DFT-r2SCAN run on ZrMo2Se4Te2 [Cm] (remark: doubtful: it includes the strain energy of another functional's geometry) finished: formation energy from the elements = -0.73 eV atom⁻¹
DFT-r2SCAN run on ZrMoO4 [I41/amd], (110) surface, 3.5 Å film finished: E_surf = 1.15 J/m^2
BLYP run on monoclinic Mg₃Rh₂Zn₄ [C2/m], (100) facet, 8.3 Å film finished: work function φ = 3.01 eV
DFT-r2SCAN run on monoclinic Ba₃SrSnS₅ [Cm] (remark: doubtful) finished: spectral reflectance at 589 nm = 25.05 %, real refractive index (589 nm) = 2.070, extinction coefficient at 589 nm = 1.274
DFT-PBEsol run on Ti4Ta2C5 [C2/m] finished: formation energy from the elements = -0.91 eV atom⁻¹
DFT-PBEsol run on tetragonal ZnIn₂Se₄ [P4̄2m] finished: single-crystal elastic constant C44 = 29.37 GPa, ν_VRH = 0.276, aggregate compressional wave velocity VP = 3.471 km/s, polycrystalline transverse sound velocity = 1.931 km/s, Debye temperature derived from elastic moduli = 214.6 K
DFT-HSE06 run on rhombohedral NaYSSe [R3m], (112̄0) facet, 8.0 Å film finished: ionization potential (IP) = 5.54 eV
DFT-PBEsol run on Zr2MoAu [P4/mmm], (110) surface, 4.8 Å film (remark: doubtful) finished: density of states N(E) averaged over approximately EF ± 0.2 eV = 0.848 states/eV per atom
DFT-r2SCAN run on orthorhombic VNiGe [Pnma], (001) facet, 10.5 Å film finished: mean nearest-neighbour distance = 2.382 Å, geometric slab thickness excluding atomic radii = 9.517 Å, shortest interatomic distance = 2.287 Å
DFT-PBEsol run on tetragonal AmOBr [P4/nmm], neutral Cuᵢ center, 24-atom cell (remark: doubtful) finished: density of states N(E) averaged over approximately EF ± 0.4 eV = 1.325 states/eV per atom, near-EF spin polarization = 100 %
DFT-r2SCAN run on monoclinic Sr₂CuGe₂ [C2/m] finished: formation energy from the elements = -0.55 eV atom⁻¹
DFT (LDA) run on LTO La₂CuO₄, Pb_La center, 1 in 8 finished: density of states N(E) averaged over approximately EF ± 0.4 eV = 0.173 states/eV per atom